[PBEsol] trigonal PbSi2Ge3 in P3m1, #156, (11-20) facet, 6.2 Å thick layer: vacuum work function = 4.58 eV
[r²SCAN+D3(BJ)] orthorhombic WMoTe4 in Pmn2_1, #31, ultrathin sheet, 2L: vacuum work function = 4.66 eV
[PBEsol] orthorhombic CrTaO4 in Cmmm, #65, (010) facet, 13.1 Å thick layer: vacuum work function = 5.18 eV
[PBEsol] trigonal Nb2N3 in P-3m1, #164, (10-10) facet, 7.8 Å thick layer: vacuum work function = 3.71 eV